Computed values

Ca3Cu6Sn5 (Immm) / r²SCAN / width of hyperbolic range: 0.00 eV / mean interband ε2 from 800 to 2500 nm: 33
Pt5CuZn6 (Cmmm) / r²SCAN / width of hyperbolic range: 0.00 eV / mean interband ε2 from 800 to 2500 nm: 22
Ca2Ag4In3 (P-3m1) / r²SCAN / width of hyperbolic range: 0.00 eV / mean interband ε2 from 800 to 2500 nm: 46
Pt2ZnIn2 (Immm) / r²SCAN / width of hyperbolic range: 0.00 eV / mean interband ε2 from 800 to 2500 nm: 22